crystal; case; theory; remark; distortion energy of the adsorbate, E_dist,ads [eV]; E_int between the deformed adsorbate and surface [eV]
RuCp2 adsorbed on bare β-Si3N4(0001); undissociated, 0.67 molecules/nm²; r2SCAN+rVV10; "partly dissociated, with a bond stretched by over 18%; the surface is metastable, as it has a lower form"; 6.77; -12.06